compound, symmetry, theory, computed smallest direct gap [eV], hole mass (harmonic mean over directions) [m_e]
ordered Zn₀.₅Hg₀.₅S, P2₁/m, HSE06 hybrid DFT, 1.776, 0.402